First-principles data

a mean-field microkinetic model on r2SCAN+rVV10//rev-vdW-DF2 (worse than guessing on published processes) gives thermal ALD growth of Ir on Ir(111) with the (η⁵-C5H5)Ir(CO)2 half-cycle followed by the O3 half-cycle (doses: 10 Pa for 2 s then 100 Pa for 10 s, with 5 s purges) (remark: this model missed its lab check; the precursor already loosens a ligand as it lands; the model has no sink for the precursor's carbon, so any that stays limits growth; saturation is unsure, as dense layers rebuild the surface; self-limited growth) a net Ir growth per cycle (300 °C) of 6.2 atoms/nm² and a net Ir growth per cycle (400 °C) of 4.3 atoms/nm².